Na2B2Se7 (C2/c) | HSE06 | electronic dielectric constant 5.25 | index of refraction 2.29 | birefringence δ 0.583 | below-bandgap Fresnel reflectance 0.154 | electronic part of the polarisability (αel) 37.0 Å³ per formula unit